Q: What does PBEsol on r2SCAN geometries give for Mn diffusion via vacancies in cubic RuSi (ruthenium monosilicide) [Pm$\bar{3}$m] (substitutional on the Si site, paired with a Si vacancy, chemical potentials limited by the elemental phases or spontaneous vacancy formation, competing compounds neglected) (remark: the same calculation in r2SCAN missed its lab check; may not be converged with the cell's size; diffusion in real samples may be far faster)?
A: The activation energy of diffusion with equilibrium vacancies, Ru-rich is 3.36 eV and the activation energy of diffusion with equilibrium vacancies, Si-rich is 4.28 eV.

Q: What does RPBE on r2SCAN geometries give for Bi diffusion via vacancies in tetragonal Ti$_{2}$CN [I4$_{1}$/amd] (ordered alloy, substitutional on the Ti site, paired with a Ti vacancy) (remark: the same calculation in r2SCAN missed its lab check; diffusion in real samples may be far faster)?
A: The activation energy of diffusion with equilibrium vacancies, referenced to bulk Ti is 8.76 eV.